Calculated properties

cubic Al2Y6N (space group Fm-3m, cubic) by r²SCAN -> bulk modulus B_0 64 GPa
Zr2AsSe (space group P4/mmm) by r²SCAN -> bulk modulus B_0 121 GPa
rhombohedral Y4Lu2Li2N7 (space group R-3m, rhombohedral) by r²SCAN -> bulk modulus B_0 150 GPa
hexagonal GaAuO2 (space group P63/mmc, hexagonal) by r²SCAN+rVV10 -> bulk modulus B_0 185 GPa